DFT results

Task: estimate the r2SCAN+SOC result for the (010) PtSn₂ surface [P2₁/c] (13.1-Å-thick slab).
Answer: density of states within about 0.2 eV of the Fermi level 0.403 states/eV per atom

Q: What does hybrid DFT (HSE06) give for the (010) LaIrIn₂ surface [Cmcm] (15.3-Å-thick slab)?
A: The density of states within about 0.2 eV of the Fermi level is 0.440 states/eV per atom.

Q: What does N12 give for YZnGa₃ [I4mm]?
A: The density of states within about 0.2 eV of the Fermi level is 0.236 states/eV per atom.

Q: What does DFT (r2SCAN) give for Ti3W4 [R-3m]?
A: The density of states within about 0.2 eV of the Fermi level is 0.971 states/eV per atom.

Q: What does r2SCAN+D3(BJ) give for the (101) NbRh surface [P4/mmm] (6.8-Å-thick slab)?
A: The density of states within about 0.2 eV of the Fermi level is 1.116 states/eV per atom.

Q: What does DFT (PBEsol) give for the (10-10) Ti₃Ir₂NiGa₃ surface [P-62m] (12.3-Å-thick slab)?
A: The density of states within about 0.2 eV of the Fermi level is 0.772 states/eV per atom.

Task: estimate the r2SCAN+rVV10 result for SnSiTe3 [P-31m].
Answer: density of states within about 0.2 eV of the Fermi level 0.377 states/eV per atom

Q: What does DFT (PBEsol) give for a film, in (10-10) orientation, of ruthenium monoboride (~12 Å thick, outermost B replaced by C)?
A: The density of states within about 0.2 eV of the Fermi level is 0.350 states/eV per atom.

Task: estimate the MS0 result for Ni₂MnGa [I4/mmm].
Answer: density of states within about 0.2 eV of the Fermi level 0.378 states/eV per atom, mean Fermi velocity 6.409 10⁵ m/s, spin polarisation near the Fermi level 3.52 % and largest spin moment on one atom 3.565 μB
Measurements on Ni2MnGa (L2_1, Fm-3m) find an ordered moment of 2.74 μB (for Mn, extrapolated to 0 K, polarised neutron scattering).

Q: What does TASK give for the (100) Hf₂In₅ surface [P4/mbm] (10.2-Å-thick slab)?
A: The density of states within about 0.2 eV of the Fermi level is 0.586 states/eV per atom.

Q: What does DFT (r2SCAN) give for the (11-20) HfMoN₂ surface [P-6m2] (4.4-Å-thick slab)?
A: The density of states within about 0.2 eV of the Fermi level is 0.679 states/eV per atom.

Task: estimate the DFT (r2SCAN) result for a film, in (0001) orientation, of iridium (slab thickness of about 13 Å).
Answer: density of states within about 0.2 eV of the Fermi level 1.190 states/eV per atom

Q: What does r2SCAN+rVV10 give for the (11-20) surface of Co3Zn [P-6m2] (3.8 Å film)?
A: The density of states within about 0.2 eV of the Fermi level is 0.617 states/eV per atom, the spin polarisation near the Fermi level is -51.29 % and the largest spin moment on one atom is 2.150 μB.

Task: estimate the BEEF-vdW result for the (101) surface of VSn [I4/mmm] (12.4 Å film).
Answer: density of states within about 0.2 eV of the Fermi level 0.817 states/eV per atom

Task: estimate the DFT (PBEsol) result for the (100) gallium-III surface [I4/mmm] (11.2-Å-thick slab) (remark: doubtful).
Answer: density of states within about 0.2 eV of the Fermi level 0.441 states/eV per atom

Q: What does SOGGA give for MgZr₄Rh₅ [P4/mmm]?
A: The density of states within about 0.2 eV of the Fermi level is 0.846 states/eV per atom.